Simulation summary

Crystal; Space group; Theory; Cell volume per atom [Å3/atom]
Mg2Sc2Pt3; R-3m; PBEsol; 18
HfW3C4; C2/m; r2SCAN; 11